Calculations on Ag$_{2}$Na$_{2}$OTe in #35 with DFT-PBE yield a lattice constant a of 8.159 Å, a lattice constant b of 8.353 Å, a lattice constant c of 5.094 Å, a density of 3.877 g/cm³, a mean distance to the nearest neighbour of 2.208 Å and a shortest distance between two atoms of 2.068 Å.

Calculations on a two-dimensional structure of germanium monosulfide with DFT (LDA) yield a highest zone-centre vibration of the computed cell of 339.1 cm⁻¹.

Calculations on hcp Mg in P63/mmc with DFT-r2SCAN yield a density of states within about 0.4 eV of the Fermi level of 0.342 states/eV per atom.

With PET-OMAD-S+D3(BJ) (machine-learned potential), we obtain for ZnBi$_{2}$Se$_{4}$ in #166 a lowest optical phonon at the zone centre (negative if imaginary) of 36.58 cm⁻¹.

Calculations on tetragonal BaZn$_{2}$As$_{2}$(101) (11.7 Å film) with DFT-PBEsol yield an electron affinity of 4.11 eV.

Calculations on Cu substituting for Ni in millerite (NiS) in R3m (6.67% Cu) with DFT-r2SCAN yield a density of states within about 0.4 eV of the Fermi level of 0.508 states/eV per atom.

Calculations on the (0001) surface of hcp Mn in P63/mmc (16.1 Å film) with MEAM (force field) yield a surface energy of 1.35 J/m2.

With PBEsol+D3, we obtain for a neutral arsenic-site vacancy (site 3 of 3) in Ga$_{5}$As$_{3}$Sb$_{2}$ in #8 (30-atom cell, from the pure elements) (remark: doubtful: it includes the strain energy of another functional's geometry) a formation energy of 2.40 eV.

Calculations on silicon at the antimony position in K$_{2}$Sb$_{2}$Al$_{2}$O$_{7}$ in #164 (1 in 4) with DFT-PBE yield a theoretical widest gap near the Fermi level of 1.224 eV and a theoretical gap between filled and empty levels of 1.224 eV.

With DFT-PBEsol, we obtain for Ni$_{2}$Ag$_{3}$(100) in #12 (7.6 Å film) (remark: doubtful) a density of states within about 0.2 eV of the Fermi level of 0.901 states/eV per atom and a spin polarisation near the Fermi level of -29.76 %.

With DFT-PBEsol, we obtain for W$_{2}$CoPtP$_{2}$(100) in #31 (4.0 Å film) a work function of 5.14 eV.

With DFT-PBEsol, we obtain for Cd substituting for Li (9-fold site) in hexagonal Li3P in P63/mmc (under +2% of biaxial strain in the (0001) plane, 1 in 54) (remark: doubtful) a substitution energy of 1.18 eV.

Calculations on Co$_{2}$NiSi$_{6}$(100) in #139 (7.6 Å film) with DFT-PBE yield a density of states within about 0.2 eV of the Fermi level of 0.522 states/eV per atom.

Calculations on nickel trialuminide in #12 with WC yield a density of states within about 0.2 eV of the Fermi level of 0.466 states/eV per atom.

Calculations on neutral interstitial lithium in Li$_{2}$TaNbO$_{6}$ in #146 (40-atom cell) with DFT-r2SCAN (remark: doubtful) yield a net spin moment of the cell of 0.014 μB and a largest spin moment on one atom of 0.002 μB.

With DFT (LDA), we obtain for a neutral B-on-C antisite in LaB4C2 in P4/mmm (28-atom cell) a density of states within about 0.4 eV of the Fermi level of 0.260 states/eV per atom.

With DFT-PBE, we obtain for a neutral oxygen-site vacancy (site 3 of 4) in BST50 in #99 (30-atom cell) a mean outward shift of the defect site's first shell of neighbours of 0.138 Å and a largest shift of a host atom of 0.195 Å.

Calculations on neutral antisite tellurium on the selenium sublattice (site 2 of 3) in Ge$_{2}$SeTe in #8 (36-atom cell, from the pure elements) with DFT (LDA) (remark: doubtful: it includes the strain energy of another functional's geometry) yield a formation energy of 0.24 eV.

With DFT-r2SCAN, we obtain for a neutral tungsten-site vacancy in TaWO$_{4}$ in #65 (24-atom cell) a mean outward shift of the defect site's first shell of neighbours of 0.150 Å and a largest shift of a host atom of 0.256 Å.

With MACE-MPA-0 (machine-learned potential), we obtain for InGaNAs in #156 a volume of 19.5 Å³/atom.

With DFT-PBEsol, we obtain for the (11-20) surface of θ-TaN in P-6m2 (5.8 Å film) a work function of 4.43 eV. When TaN (phase not stated) is measured, the work function is 4.3 eV (film, approximate, gate metal).

Calculations on Mg4Sn3SiN8 in P3m1 with PET-OMAD-S+D3(BJ) (machine-learned potential) yield a shear modulus (Hill average) of 52.44 GPa, a Young's modulus (Hill average) of 139.2 GPa, an elastic constant C11 of 226.7 GPa, an elastic constant C12 of 111.4 GPa, an elastic constant C13 of 84.59 GPa and an elastic constant C33 of 200.9 GPa.

Calculations on neutral nitrogen at an interstitial site in TiMoAl$_{6}$ in #12 (24-atom cell, from the pure elements) with DFT-PBEsol yield a formation energy of 0.01 eV.

With DFT-PBE, we obtain for a (100)-oriented slab of RuCoGeSi (about 14 Å thick (on the ordered crystal's own axes), with Pd for the outermost Ge) a net magnetic moment of 0.28 μB/atom.